Crystal  Symmetry  System  Functional  Remark  Result
BaIn2AgZn  I4mm  -  DFT (PBEsol)  without LO-TO splitting  top zone-centre optical mode 156 cm^-1
Mg2ZnHgS4  P-42m  -  HSE06 hybrid DFT  -  formation energy from the elements -1.1 eV/atom
zinc-blende MgSe  F-43m  -1.6% biaxial strain in the (001) plane  PET-OMat-S+D3(BJ) (machine-learned potential)  -  energy relative to the unstrained structure 1.687 meV/atom; average in-plane stress (σ_xx + σ_yy)/2 (tensile > 0) -0.673 GPa
GeTaSi2C3Sn  Cm  -  HSE06 hybrid DFT  -  calculated E_gap 0.0 eV